DFT results

formula	symmetry	system	theory	remark	result
4H-SiC	P63mc	Al on Si's site next to a vacancy of C, 4H polytype, charge -2, spin 1/2, on the hexagonal site of Si and the quasi-cubic site of C, about Cs symmetry, nucleus: Si with 3 C at 1.90 to 1.94 Å, with the most spin, mean of 2 alike	hybrid DFT (HSE06)	-	site spin magnetisation (Voronoi-cell integration) 0.244 electrons; s-projected spin magnetization within the atom's PAW sphere 0.038 electrons; site-projected net spin of p character (PAW sphere) 0.088 electrons; d-orbital spin population in the atom's PAW sphere 0.004 electrons
m-HfO2	-	Mo_Hf, charge +1, spin 1/2, about C1 symmetry, nucleus: Mo with 7 O at 1.89 to 2.26 Å, part of the defect and with the most spin	PBEsol on HSE06 geometries	-	site spin magnetisation (Voronoi-cell integration) 0.760 electrons
α-quartz SiO2	P3221	C on O's site next to C on O's site, charge +1, spin 1/2, about C1 symmetry, nucleus: Si with 2 O at 1.57 Å and 2 C at 1.82 to 1.87 Å, 1.87 Å from the atom with the most spin	DD-PBE0 on HSE06 geometries	this charge is never the stable one	site spin magnetisation (Voronoi-cell integration) 0.217 electrons
diamond cubic Si	-	S_Si–Al_Si, charge 0, spin 1/2, about Cs symmetry, nucleus: Si with 1 S at 2.30 Å and 3 Si at 2.34 to 2.38 Å, 4.16 Å from the atom with the most spin, mean of 2 alike	PBEsol on HSE06 geometries	-	site spin magnetisation (Voronoi-cell integration) 0.046 electrons
β-Si3N4	P63/m	vacancy of Si, charge -1, spin 1/2, about C1 symmetry, nucleus: Si with 4 N at 1.69 to 1.74 Å, 1.69 Å from the atom with the most spin	r²SCAN on HSE06 geometries	-	site spin magnetisation (Voronoi-cell integration) 0.007 electrons
sinoite (Si2N2O)	-	V_O–C_N, charge 0, spin 1/2, about C1 symmetry, nucleus: Si with 3 N at 1.74 to 1.76 Å, 3.9 Å from the atom with the most spin	DD-PBE0 on HSE06 geometries	-	site spin magnetisation (Voronoi-cell integration) 0.020 electrons
hafnon (HfSiO4)	-	V_O–N_O, charge +2, spin 1/2, about Cs symmetry, nucleus: Si with 3 O at 1.63 Å and 1 N at 1.77 Å, 1.77 Å from the atom with the most spin	hybrid DFT (HSE06)	-	site spin magnetisation (Voronoi-cell integration) 0.013 electrons; s-projected spin magnetization within the atom's PAW sphere -0.004 electrons; site-projected net spin of p character (PAW sphere) -0.004 electrons; d-orbital spin population in the atom's PAW sphere 0.007 electrons
rutile SnO2	-	Ga_Sn, charge 0, spin 1/2, about C2v symmetry, nucleus: Sn with 6 O at 2.05 to 2.09 Å, 4.84 Å from the atom with the most spin, mean of 4 alike	PBEsol on HSE06 geometries	-	site spin magnetisation (Voronoi-cell integration) 0.000 electrons
β-Ga2O3	-	Mg_Ga, charge +1, spin 1, on the Ga site with 6 O at a mean 2.00 Å, about C1 symmetry, nucleus: Ga with 4 O at 1.82 to 1.90 Å, 4.3 Å from the atom with the most spin, mean of 2 alike	PBEsol on HSE06 geometries	-	site spin magnetisation (Voronoi-cell integration) -0.002 electrons
zinc-blende SiGe	-	H_i–V_Si, an ordered alloy, charge -1, spin 1, about C3v symmetry, nucleus: Ge with 4 Si at 2.40 to 2.42 Å, 4.09 Å from the atom with the most spin, mean of 6 alike	hybrid DFT (HSE06)	-	site spin magnetisation (Voronoi-cell integration) 0.032 electrons; s-projected spin magnetization within the atom's PAW sphere 0.003 electrons; site-projected net spin of p character (PAW sphere) 0.017 electrons; d-orbital spin population in the atom's PAW sphere 0.001 electrons
alpha-Al2O3	-	Cr_Al, charge 0, spin 3/2, about C3 symmetry, nucleus: Cr with 6 O at 1.94 to 1.99 Å, part of the defect and with the most spin	PBEsol on HSE06 geometries	-	site spin magnetisation (Voronoi-cell integration) 2.740 electrons
anatase TiO2	I41/amd	Cu on Ti's site, charge +2, spin 5/2, about Cs symmetry, nucleus: Cu with 6 O at 1.93 to 2.01 Å, part of the defect and with the most spin	PBEsol on HSE06 geometries	a lower, rearranged state exists	site spin magnetisation (Voronoi-cell integration) 0.955 electrons